[MS-PBEl] CrB-type LaGa [Cmcm] (remark: doubtful: it includes the strain energy of another functional's geometry): formation energy = -0.63 eV per atom